Simulation summary

BiTeTh (P4/nmm) was studied in r2SCAN+rVV10, where its volume equals 31.1 Å³ per atom. Within r2SCAN+rVV10, BaBrHS (R3m) is found to have a lowest optical vibration at Γ of 33 cm⁻¹, a highest vibration at Γ, with the longitudinal shift of 2750 cm⁻¹ and a mean frequency of the polar vibrations of 46 cm⁻¹. zinc tetracyanoplatinate (I4/mmm) was studied in r2SCAN, where its computed least direct gap equals 2.95 eV. BHf3N3Sc (Pm-3m) was studied in linear response in PBEsol, where its electron-phonon coupling λ equals 0.25.